First-principles data

Crystal; System; Functional; Remark; Result
single Al-for-Si substitution in the top atomic layer of the Si-terminated (112) facet of tetragonal-phase WSi2; -; rev-vdW-DF2; -; "height of the aluminum atom over the uppermost atoms of the pristine surface 0.06 angstrom; deviation of the aluminum atom from the regular lattice position 0.08 angstrom; shortest Al–Si distance 2.58 angstrom; shortest Al–W distance 2.59 angstrom; Bader charge on Al 1.21 e; largest host-lattice atomic displacement u_max 0.09 angstrom"
Al in place of one N atom 2.4 Å below the N-terminated ε-TaN(10-11) surface; -; rev-vdW-DF2; metastable, as a structure with a displaced host atom lies lower; "height of the aluminum atom over the uppermost atoms of the pristine surface -1.98 angstrom; deviation of the aluminum atom from the regular lattice position 0.52 angstrom; shortest Al–N distance 2.02 angstrom; shortest Al–Ta distance 2.36 angstrom; Bader charge on Al 1.40 e; largest host-lattice atomic displacement u_max 0.66 angstrom"
substitutional Al at the Co site 4.3 Å below the Co/Si-terminated CoSi(100) surface; -; rev-vdW-DF2; -; "height of the aluminum atom over the uppermost atoms of the pristine surface -4.31 angstrom; deviation of the aluminum atom from the regular lattice position 0.04 angstrom; shortest Al–Si distance 2.47 angstrom; shortest Al–Co distance 2.54 angstrom; Bader charge on Al 2.05 e; largest host-lattice atomic displacement u_max 0.21 angstrom"
Al filling a single Rh vacancy 0.5 Å beneath the MnP-type RhSi(011) surface with Si termination; indices refer to a cell with b < a < c; rev-vdW-DF2; -; "height of the aluminum atom over the uppermost atoms of the pristine surface -0.23 angstrom; deviation of the aluminum atom from the regular lattice position 0.34 angstrom; shortest Al–Si distance 2.51 angstrom; shortest Al–Rh distance 2.67 angstrom; Bader charge on Al 1.56 e; largest host-lattice atomic displacement u_max 0.26 angstrom"
Al substituting for one Ti atom 0.6 Å beneath the Si/Ti-terminated (131) surface of C54 TiSi2; c > b > a cell setting; rev-vdW-DF2; -; "height of the aluminum atom over the uppermost atoms of the pristine surface -0.71 angstrom; deviation of the aluminum atom from the regular lattice position 0.20 angstrom; shortest Al–Si distance 2.56 angstrom; shortest Al–Ti distance 3.01 angstrom; Bader charge on Al 1.42 e; largest host-lattice atomic displacement u_max 0.26 angstrom"
Si/Ti-terminated TiSi(210) with one Ti atom 0.4 Å below the surface replaced by Al; axes b < c < a; rev-vdW-DF2; -; "height of the aluminum atom over the uppermost atoms of the pristine surface -0.48 angstrom; deviation of the aluminum atom from the regular lattice position 0.10 angstrom; shortest Al–Si distance 2.50 angstrom; shortest Al–Ti distance 2.96 angstrom; Bader charge on Al 1.48 e; largest host-lattice atomic displacement u_max 0.09 angstrom"
one Al atom replacing one Si atom 3.0 Å under the Si-terminated (111) face of NiSi2; -; rev-vdW-DF2; -; "height of the aluminum atom over the uppermost atoms of the pristine surface -3.02 angstrom; deviation of the aluminum atom from the regular lattice position 0.02 angstrom; shortest Al–Ni distance 2.38 angstrom; shortest Al–Si distance 2.71 angstrom; Bader charge on Al 1.95 e; largest host-lattice atomic displacement u_max 0.09 angstrom"
ferromagnetic Ni(100) with one Ni atom at a depth of 5.2 Å replaced by Al; -; rev-vdW-DF2; -; "height of the aluminum atom over the uppermost atoms of the pristine surface -5.18 angstrom; deviation of the aluminum atom from the regular lattice position 0.02 angstrom; shortest Al–Ni distance 2.47 angstrom; Bader charge on Al 1.93 e; change in the slab's magnetic moment -2.4 μB; largest host-lattice atomic displacement u_max 0.04 angstrom"
Al in place of one Si atom in the top plane of the Si-terminated hexagonal MoSi2(10-11) surface; -; rev-vdW-DF2; -; "height of the aluminum atom over the uppermost atoms of the pristine surface 0.16 angstrom; deviation of the aluminum atom from the regular lattice position 0.19 angstrom; shortest Al–Si distance 2.58 angstrom; shortest Al–Mo distance 2.75 angstrom; Bader charge on Al 0.87 e; largest host-lattice atomic displacement u_max 0.14 angstrom"
Si-terminated NbSi2(10-12) with one Nb atom 1.2 Å below the surface replaced by Al; -; rev-vdW-DF2; -; "height of the aluminum atom over the uppermost atoms of the pristine surface -1.06 angstrom; deviation of the aluminum atom from the regular lattice position 0.14 angstrom; shortest Al–Si distance 2.65 angstrom; shortest Al–Nb distance 3.10 angstrom; Bader charge on Al 1.17 e; largest host-lattice atomic displacement u_max 0.62 angstrom"
Al-terminated Al3Ti(110) with one Ti atom replaced by Al at a depth of 4.0 Å; -; rev-vdW-DF2; -; "height of the aluminum atom over the uppermost atoms of the pristine surface -3.82 angstrom; deviation of the aluminum atom from the regular lattice position 0.20 angstrom; interatomic distance between Al and the closest other Al 2.76 angstrom; Bader charge on Al -0.03 e; largest host-lattice atomic displacement u_max 0.24 angstrom"
Ni/Si-terminated NiSi(111) with one Si atom 2.5 Å below the surface replaced by Al; indices refer to a cell with b < a < c; rev-vdW-DF2; -; "height of the aluminum atom over the uppermost atoms of the pristine surface -2.37 angstrom; deviation of the aluminum atom from the regular lattice position 0.12 angstrom; shortest Al–Ni distance 2.32 angstrom; shortest Al–Si distance 2.68 angstrom; Bader charge on Al 1.77 e; largest host-lattice atomic displacement u_max 0.21 angstrom"